Task: estimate the optB88-vdW//rev-vdW-DF2 result for the cyclo[C(CH₂CH₃)CH₂CH₂CH₂CH₂CH] surface species on molybdenum (321) (remark: the same calculation in rev-vdW-DF2 missed its lab check on binding energies).
Answer: harmonic free energy of adsorption at 10 Pa (200 °C) -0.55 eV, harmonic free energy of adsorption at 10 Pa (300 °C) -0.25 eV and harmonic free energy of adsorption at 10 Pa (400 °C) 0.04 eV

Task: estimate the r2SCAN+rVV10//rev-vdW-DF2 result for MoO2Cl adsorbed on Si-terminated tetragonal MoSi2(112) (remark: the same calculation in rev-vdW-DF2 missed its lab check on binding energies; the surface itself rearranges).
Answer: harmonic free energy of adsorption at 10 Pa (200 °C) -3.70 eV, harmonic free energy of adsorption at 10 Pa (300 °C) -3.40 eV and harmonic free energy of adsorption at 10 Pa (400 °C) -3.11 eV